DFT results

Within PBEsol, monoclinic Cs2SiS3 [C2/m, no. 12] is found to have a V/N of 32.4 Å3/atom.
Within PBEsol, monoclinic CrNb6 [C2/m, no. 12] (+3% biaxial strain in the (010) plane) is found to have a V/N of 17.1 Å3/atom.